Calculated properties

[N12-SX] hafnium(IV) sulfide (Fd-3m): calculated minimum vertical band gap = 1.436 eV